formula & space group & functional & remark & result \\
\hline
KSnAs & R3m & PBEsol on HSE06 bands+SOC & - & μ_n (directional avg., T = 300 K) 1536 cm²/(V s); ab-plane electron mobility μ_e at T = 300 K 1819 cm²/(V s); c-axis electron mobility at 300 K 968.9 cm²/(V s); 300 K hole mobility μ_p, avg. over crystal directions 89.00 cm²/(V s); hole mobility in the ab plane at 300 K 31.74 cm²/(V s); hole mobility parallel to c at T = 300 K 203.5 cm²/(V s) \\
Pd₂AgSn & P4/mmm & PET-OMat-S (machine-learned potential) & - & softest optical mode frequency at q = 0 (negative if unstable) 92.88 cm-1 \\
Ni₅Ge & Cmmm & rev-vdW-DF2 & doubtful: it includes the strain energy of another functional's geometry & E_form -0.17 eV per atom \\
Co5Li & P4/mmm & PET-OMat-S (machine-learned potential) & - & softest optical mode frequency at q = 0 (negative if unstable) 91.01 cm-1 \\